harmonic transition-state theory on RPBE//rev-vdW-DF2 run on Rh(CH2CHCH2)3* → Rh(CH2CHCH2)2* + CH2CHCH2* on Rh(211) with 2.2 CH2CHCH2/nm² preadsorbed, 1.78 nm² surface supercell (remark: no saddle, as the path falls straight to the products; may be too fast, as any rise to the separated fragments isn't counted) finished: log10 γ (reaction probability per gas-phase collision with the surface, no blocking by the layer, 300 °C) = -22.8
harmonic transition-state theory on RPBE//rev-vdW-DF2 run on elementary step H2O* → OH* + H* on Ir(211) precovered with 1.6 cyclopentadienyl groups per nm², 1.82 nm² surface supercell (remark: any barrier to entering the layer is left out) finished: log10 γ (reaction probability per gas-phase collision with the surface, no blocking by the layer, 300 °C) = -5.2
harmonic transition-state theory on optB88-vdW//rev-vdW-DF2 run on loss of one H atom from adsorbed CH3CH(CH3)OH to the Ru(0001) surface, leaving CH3CH(CH2)OH* and H*, at a CO precoverage of 9.8 per nm², 1.02 nm² surface supercell (remark: the same calculation in rev-vdW-DF2 missed its lab check on clean surfaces' barriers; any barrier to entering the layer is left out; may be too fast, as any rise to the separated fragments isn't counted) finished: log10 γ (reaction probability per gas-phase collision with the surface, no blocking by the layer, 300 °C) = -4.7
harmonic transition-state theory on rev-vdW-DF2 run on the reaction CH3CH(CH3)OH* → CH3CH(CH3)O* + H* on Mo(110) precovered with 4.5 N(CH3)2 per nm², 1.12 nm² cell (remark: this method missed its lab check on clean surfaces' barriers; the layer rearranges into a higher form than its reference, and a lower one may exist; any barrier to entering the layer is left out; may be too fast, as any rise to the separated fragments isn't counted) finished: log10 γ (reaction probability per gas-phase collision with the surface, no blocking by the layer, 300 °C) = -4.9